Formula	Space group	System	Theory	Remark	Result
orthorhombic SnGeS2	Pmc2_1	p-type transport	r2SCAN+SOC	The undoped crystal's own electrons and holes change the coefficient by 10 μV/K or more up to 10¹⁸ per cm³ at 900 K, and the second set's often at heavier doping and lower temperature too. Those values hang on the gap, and on giving electrons and holes the same relaxation time. r2SCAN usually makes a gap too narrow. HSE06 gives these bands a gap of 1.28 eV	maximum PF/τ at room temperature with a Seebeck coefficient of at least 100 μV/K in magnitude 5.5 ×10¹⁰ W/(m K² s)
RbAuBr3	C2/m	electrons	HSE06+SOC	-	thermopower S with 1e+18 carriers/cm³ at 600 K -515 uV/K; thermopower S with 1e+19 carriers/cm³ at 600 K -318 uV/K; thermopower S with 1e+20 carriers/cm³ at 600 K -127 uV/K; thermopower S with 1e+21 carriers/cm³ at 600 K -41 uV/K
tetragonal FePdTeO6	P4_2nm	-	PBEsol+U	-	max. polar LO freq. 675 1/cm
CF-type CaAl2O4	-	-	r²SCAN	-	computed VBM–CBM gap 5.5 eV